Calculated properties

compound & system & theory & strain energy [meV atom⁻¹] & uniaxial stress (+ tensile, − compressive) [GPa] \\
\hline
h-BN & +1.6% uniaxial strain along [1-100] & GFN1-xTB (tight binding) & 5.561 & 12.06 \\